First-principles data

1. ordered Cd0.5Mg0.25Zn0.25O (P-4m2, #115), m/n superlattice, m = 1, n = 1: PBEsol C33 140.7 GPa, C44 40.77 GPa, Poisson's ratio (Hill) 0.393, polycrystalline longitudinal sound velocity 5.187 km/s, polycrystalline transverse sound velocity 2.174 km/s, Debye temperature (elastic) 305.1 K
2. ordered MoSTe0.5Se0.5 (R3m, #160), m/n superlattice, m = 1, n = 1: PBE+D3(BJ) C33 64.25 GPa, C44 22.87 GPa, Poisson's ratio (Hill) 0.216
3. InGaPAs (P-4m2), 2 + 2 superlattice: r2SCAN C33 109.2 GPa, C44 50.09 GPa, Poisson's ratio (Hill) 0.263, Vickers hardness (empirical model) 5.977 GPa, polycrystalline longitudinal sound velocity 4.966 km/s, polycrystalline transverse sound velocity 2.817 km/s
4. ordered AlSb0.25As0.75 (P3m1, #156): PBEsol C33 136.5 GPa, C44 27.70 GPa, maximum zone-centre phonon frequency ω_max of the modelled cell 373.6 cm-1, Poisson's ratio (Hill) 0.277, Vickers hardness (empirical model) 5.226 GPa, polycrystalline longitudinal sound velocity 5.391 km/s